Computed values

With PBEsol, we obtain for Cu migration by the interstitial mechanism in wurtzite BeO (space group P63mc) (path: the lowest for long-range travel within one plane, charge 0) (remark: a rival form or path lies close; the supercell may bias an open shell's anisotropy; not checked against measurements) a lowest principal component of the activation elastic dipole tensor, transition state minus the orientation average of the ground state (positive if the crystal expands) of -0.6 eV, a second-largest eigenvalue of the migration dipole tensor P_sad − ⟨P_gs⟩, ground state averaged over its orientations, positive sign for dilation of -0.2 eV and a largest principal value of the saddle-point elastic dipole tensor relative to the orientationally averaged ground-state dipole tensor (positive for lattice expansion) of 5.9 eV.